Simulation summary

Formula  Case  Theory  Bader charge on O in the ground state [e]  Bader charge of O with the core hole (hole charge included) [e]  Increase in the adsorbate's Bader electron population with the core hole (an overestimate of the charge transfer)  Range of initial-state O 1s core-level shifts among like atoms (max − min) [eV]
hydroxylated (-111) face of monoclinic-phase HfO2 bearing 2.3 terminal and 2.3 bridging OH groups per square nanometer  O atom (bonded to C and Ti, and to Hf of the surface; one of 2 alike) of intact adsorbed Ti(OiPr)4, adsorbed at an areal density of 0.57/nm²  r²SCAN on r²SCAN+rVV10 geometries  -1.20  -0.73  0.20  0.07